First-principles data

* α-cristobalite SiO2(101) slab with single (Q3) silanols at a coverage of 4.9 nm⁻², surface O atom (bonded to Si, and to Ga of the adsorbate; 0.3 Å below the adsorbate-free surface's top heavy atom) beside the adsorbed product of the step O-GaEt2* + H2O → O-GaEt(OH)* + C2H6 (earlier: GaEt3 binds at O-H and loses Et as C2H6), coverage 0.61 per nm²: HSE06 ΔSCF on r²SCAN+rVV10 geometries (remark: its lab check passed, but had no case like this; the product may have lower forms) core-level O 1s binding energy (from the vacuum level of the adsorbate-free surface, calibrated to one measured line) 536.60 eV, core-level O 1s binding-energy shift (relative to the substrate's own line) -1.36 eV